First-principles data

Compound  Space group  Theory  Remark  Mixing energy relative to H₄PF and H₄AsF in the P63mc structure [meV atom⁻¹]
H₁₆AsP₃F₄  Cm, No. 8  r2SCAN+D3(BJ)-ATM  doubtful: it includes the strain energy of another functional's geometry  0.190
H₁₆As₃PF₄  Cm, No. 8  PBE+D3(BJ)  -  0.150